{"compound": "Ge2Si2C", "space_group": "Imm2", "method": "PET-OMat-S (machine-learned potential)", "remark": "without LO-TO splitting", "highest optical phonon frequency at Γ [cm^-1]": 577}
{"compound": "NiAs-type NbS", "system": "ε_[1-100] = -1.5%, uniaxial", "method": "HSE06", "density of electronic states g(E) within roughly 0.2 eV on either side of the Fermi level [states/eV per atom]": 0.534, "average Fermi velocity [10⁵ m/s]": 6.713, "E_strained − E_unstrained [meV per atom]": 1.742, "uniaxial stress (tension positive) [GPa]": -2.709}
{"compound": "V8Ga4BC3", "space_group": "R3m", "system": "+0.8% biaxial strain in the (0001) plane", "method": "r2SCAN", "density of electronic states g(E) within roughly 0.4 eV on either side of the Fermi level [states/eV per atom]": 0.530, "E_strained − E_unstrained [meV per atom]": 1.642, "average in-plane normal stress (+ tensile, − compressive) [GPa]": 2.685}
{"compound": "AsAlNSb", "space_group": "No. 156", "method": "HSE06", "remark": "doubtful: it includes the strain energy of another functional's geometry", "heat of formation [eV atom⁻¹]": 0.45}
{"compound": "NiAu5", "space_group": "No. 12", "method": "EAM (force field)", "remark": "doubtful: it relaxed to a cell whose proportions differ from the given one's by over 8%", "bulk modulus B_0 [GPa]": 165}
{"compound": "FeSc2Si2", "space_group": "No. 127", "method": "PBEsol", "magnetic moment [μ_B/atom]": 0.21}
{"compound": "Ba2NiCu3Si2", "space_group": "No. 156", "method": "HSE06", "mean atomic volume [Å3/atom]": 21.1}
{"compound": "Ag3TeO3F3", "space_group": "R3", "method": "HSE06", "calculated E_g^dir [eV]": 1.614}